Calculations on cubic SnCuMg (F-43m) (r2SCAN structure) with r2SCAN + Boltzmann transport with a constant mean free path (remark: this method missed its lab check) yield an ordinary low-field Hall coefficient RH at 295 K (negative for electrons) of 1.93 ×10⁻¹⁰ m³/C. Calculations on the reaction Ru(PhEt)(Et-chd) → C16H21Ru* + H* (by C-H scission; Ru(PhEt)(Et-chd) = (1-ethyl-1,4-cyclohexadiene)(ethylbenzene)ruthenium) on pristine Pt(111) (1.07 nm² cell) with r2SCAN+rVV10 (remark: crowded by its periodic images; its electronic state is in doubt) yield a dTS(C–H) of the bond cleaved in the reaction of 1.57 Å and a lower bound on ν_imag of the transition state of 799 cm⁻¹. With rev-vdW-DF2, we obtain for the band of the Si-O stretch of O bonded to two Si (mixed with the O-Si stretch of SiH3 bonded to O; one mode per cell) at the reacting site after the step O-H* + SiH3(NiPr2) → O-SiH3* + HNiPr2 on hydroxylated (101) face of α-cristobalite SiO2 with 4.9 OH nm⁻² present as single silanols (1.6 nm² cell) (remark: not checked against measurements; the product may have lower forms) an infrared intensity I⊥ (per cell, field perpendicular to the surface plane) of 200 km/mol. Calculations on a t-HfO2 (112) slab in vacuum (P42/nmc, 8 cation layers) (indexed on a 3.6 × 3.6 × 5.2 Å cell, with 1 × (O replaced by NH) on each face per 36 Å² cell) with HSE06 on r2SCAN+rVV10 geometries (remark: not checked against measurements) yield a bulk energy of the parent phase with respect to monoclinic P21/c bulk of 154.7 meV per cation.